Simulation summary

Task: estimate the transition-state theory on optB88-vdW//r²SCAN+rVV10 result for the reaction O-H* + Ru(EtCp)(dmpd) → O-Ru(EtCp)* + Hdmpd (Ru(EtCp)(dmpd) = (2,4-dimethylpentadienyl)(ethylcyclopentadienyl)ruthenium) on a-SiO2 with a surface OH coverage of 4.1 per nm² (1.45 nm² cell, gas at 10 Pa) (remark: r2SCAN+rVV10 missed its lab check on sticking probabilities; an approximate top, which may be no true saddle; one patch of a glass that a learned potential made; the slab has a lower form).
Answer: Arrhenius activation energy at 250 °C, relative to the adsorbed state 0.48 eV, common logarithm of the forward reaction rate coefficient (per second, from the adsorbed state) at 250 °C 8.0, base-10 logarithm of the reverse rate coefficient in s⁻¹ at 250 °C 9.4 and log₁₀ of the forward reaction rate per surface site (s⁻¹) at 250 °C, back reaction ignored 4.1

Task: estimate the transition-state theory on optB88-vdW//r²SCAN+rVV10 result for the reaction Mo(C6H6)2 → Mo(C6H6)* + C6H6 at a full inhibitor layer of acetic acid (bound by AcOH + OH* → C2H3O2* + H2O; 5.4 per nm²), less one molecule per cell, on a-Al2O3 with a surface OH coverage of 7.2 per nm² (1.11 nm² cell, gas at 10 Pa) (remark: not checked against measurements; a lower path may exist; an unconfirmed saddle; one patch of a glass that a learned potential made; the reference layer relaxed to a lower form; the slab has a lower form; with estimated vibrations).
Answer: Arrhenius activation energy at 250 °C, relative to the adsorbed state 1.63 eV and common logarithm of the forward reaction rate coefficient (per second, from the adsorbed state) at 250 °C -4.0

Q: What does transition-state theory on r²SCAN+rVV10 give for the reaction [C11H19O2]* + RuO4 → [C11H19O2]O2RuO2* at a full inhibitor layer of 2,2,6,6-tetramethyl-3,5-heptanedione (enol) (bound by Hthd + NH2* → C11H19O2* + NH3; 1.7 per nm²), less one molecule per cell, on amorphous Si3N4 with 4.3 NH2 and 4.3 NH per nm² (1.16 nm² cell, gas at 10 Pa) (remark: not checked against measurements; its edge-sharing tetrahedra may be unusually reactive; one patch of a glass that a learned potential made; the reference layer relaxed to a lower form; the slab has a lower form; with estimated vibrations)?
A: The Arrhenius activation energy at 250 °C, relative to the adsorbed state is 0.48 eV, the log10 of the first-order pre-exponential factor for reaction of the adsorbed species in s⁻¹ at 250 °C is 12.0, the common logarithm of the forward reaction rate coefficient (per second, from the adsorbed state) at 250 °C is 7.4, the base-10 logarithm of the reverse rate coefficient in s⁻¹ at 250 °C is 1.1 and the log₁₀ of the forward reaction rate per surface site (s⁻¹) at 250 °C, back reaction ignored is 2.7.

Task: estimate the transition-state theory on HSE06-D3(BJ)//r²SCAN+rVV10 result for the reaction O-H* + Ru(tmm)(CO)3 → O-Ru(CO)3(tmm·H)* (Ru(tmm)(CO)3 = tricarbonyl(trimethylenemethane)ruthenium) at a full inhibitor layer of (dimethylamino)trimethylsilane (bound by SiMe3(NMe2) + H* → SiC3H9* + C2H7N; 3.4 per nm²) on a-InGaZnO4 with a surface OH coverage of 6.9 per nm² (1.16 nm² cell, gas at 10 Pa) (remark: not checked against measurements; a surface atom is drawn up, over an unknown barrier; from a constrained structure, not a true saddle; one patch of a glass that a learned potential made; the slab has a lower form; with estimated vibrations).
Answer: Arrhenius activation energy at 250 °C, relative to the adsorbed state 3.59 eV, common logarithm of the forward reaction rate coefficient (per second, from the adsorbed state) at 250 °C -21.7 and log10 of the reactive uptake coefficient at 250 °C -35.9